compound & symmetry & case & functional & remark & result & experimental value \\
\hline
RuCoSi2 & P4/mmm & (110) surface, 8.2 Å film & PBE & - & mean distance to the closest neighbouring atom 2.378 angstrom; vertical distance between the film's topmost and bottommost nuclei 6.234 angstrom; smallest interatomic separation 2.273 angstrom & - \\
PdPtSi2 & No. 31 & (1 0 0)-oriented surface, 5.3 Å film & LDA & - & E_surf 1.75 J m⁻² & - \\
L11 CuNi & - & (11-20)-oriented surface, 6.2 Å film & PBEsol & - & calculated bandgap energy 0.00 eV & - \\
MgO4Sn3 & No. 107 & free-standing 2D crystal, 2 layers & LDA & - & CBM effective mass 0.78 mₑ & - \\
ordered Cd0.5Zn0.5S0.5Se0.5 & No. 160 & (11-20)-oriented surface, 10.0 Å film & r2SCAN & - & ionization potential (IP) 5.99 eV & - \\
BCoNi & No. 46 & - & r2SCAN & - & electronic density of states near the Fermi level (within about 0.4 eV) 0.747 states/eV per atom; electron spin polarization in an energy window around E_F -53.96 %; largest local spin magnetic moment μ_spin 1.326 μB & - \\
BiSbSr4 & No. 107 & (1 0 0)-oriented surface, 7.5 Å film & PBEsol & - & vacuum work function 2.71 eV & - \\
ordered ScIn0.5Al0.5O3 & No. 146 & Si-on-Al substitution, 1 in 4 & r2SCAN+rVV10 & doubtful: it includes the strain energy of another functional's geometry & substitutional energy 3.48 eV & - \\
GeSSe & Cc & - & r2SCAN & doubtful: it includes the strain energy of another functional's geometry & formation enthalpy -0.36 eV per atom & - \\
nickel monoaluminide (NiAl) & No. 166 & Pd-on-Ni substitution, under +1.6% of biaxial strain in the (0001) plane ({111} on the underlying cubic axes), 1 in 16 & WC & - & electronic density of states near the Fermi level (within about 0.4 eV) 0.493 states/eV per atom & - \\
zinc(II) iodide (ZnI2) & No. 137 & free-standing 2D crystal, 1 layer & HSE06@PBE & - & calculated smallest direct gap 3.914 eV & bulk ZnI2 (I41/acd): band gap = 4.75 eV \\
ordered Sn0.75Ge0.25SSe & No. 156 & - & vdW-DF-C09 & - & CBM effective mass 0.48 mₑ & - \\